DFT results

At the r²SCAN+rVV10 level, V(Cu)^0 in CuPdNi8 (P4/m) shows a change of the net moment by a vacancy of 0.44 μB. According to r2SCAN meta-GGA, Y6Zr3NbSn6 (P312) has a volume of 25.4 Å³/atom. At the HSE06 hybrid DFT level, Be3Cd5Mg2S10 (I-4) shows a calculated band gap with spin-orbit coupling of 3.33 eV, a density of 3.80 g/cm³ and an energy above competing phases of 46 meV/atom. At the r2SCAN meta-GGA level, beta-brass (ZnCu) (Pm-3m) shows a net moment of 0.00 μB/atom. At the r2SCAN meta-GGA level, Al6Co8Y9Lu (Pm) shows a volume of 19.5 Å³/atom. According to r2SCAN meta-GGA, Pd4Rh2Co3 (C2/m) has a largest atomic moment of 2.26 μB, a magnetisation of 0.94 T, a size of the spin polarisation at Fermi level of 64 % and a lead of parallel spins over the best other order of 22 meV per magnetic atom. At the r2SCAN meta-GGA level, the (110) face of Mg4Si7O18 (Cccm) shows a surface energy of 1.24 J/m2. According to r2SCAN meta-GGA, the (01-12) face of Sn2Ba3Te6 (R-3c) has an ionization energy of 4.61 eV. According to r²SCAN+rVV10, Sc2KAsS2 (P-3m1) has a bulk modulus of 65 GPa. At the r²SCAN+rVV10 level, the (11-20) surface of K4HgCdTe2 (R-3m) shows a surface energy of 0.30 J/m2. At the HSE06 hybrid DFT level, monoclinic yttria shows a calculated band gap of 5.62 eV. Experimentally, Y2O3 (Ia-3) has a band gap of 5.6 eV (approximate). At the r²SCAN+rVV10 level, In25Se24 (P-31m) shows a bulk modulus of 16 GPa. At the r²SCAN+U level, Mn8Sr16O29 (P1) shows a calculated band gap of 1.58 eV. According to r2SCAN meta-GGA, TiTa2Sn2C2 (P-3m1) has a net moment of 0.00 μB/atom. According to derived from a search for surface states (r²SCAN), ZnInAl4As5Te (Pmc21) has a share of the crystal's semilocal gap that the face keeps of 99 %. According to r2SCAN meta-GGA, Cu3TmBa2O6 (P4/mmm) has a bulk modulus of 106 GPa. According to r2SCAN meta-GGA, Pd8Os8Ti3Hf9 (C2/m) has a volume of 16.4 Å³/atom. According to r2SCAN meta-GGA, AuAgPt4 (Cm) has a density of 18.86 g/cm³, an energy above competing phases of 31 meV/atom, a cohesive energy of 4.84 eV/atom and a states at Fermi level of 1.16 per eV per atom. According to r2SCAN meta-GGA, Al13Ti7 (Pmmm) has a largest atomic moment of 0.69 μB, a magnetisation of 0.00 T, a size of the spin polarisation at Fermi level of 0.00 % and a lead of parallel spins over the best other order of -20 meV per magnetic atom. At the HSE06 hybrid DFT level, LiMgOF (P4/mmm) shows a calculated least direct gap of 7.26 eV. According to r2SCAN meta-GGA, Mn4GeSe8 (F-43m) has a net moment of 1.16 μB/atom. At the r2SCAN meta-GGA level, Ta4ScC4 (I4/m) shows a density of 12.03 g/cm³, an energy above competing phases of 0 meV/atom, a cohesive energy of 8.15 eV/atom and a states at Fermi level of 0.18 per eV per atom. According to r2SCAN meta-GGA, Cr2K2AsS3 (R-3m) has a shear modulus of 31 GPa and a Young's modulus of 78 GPa. According to r2SCAN meta-GGA, Ni2BiNaTe2 (P63/mmc) (remark: the magnetic order is undecided) has a net moment of 0.03 μB/atom.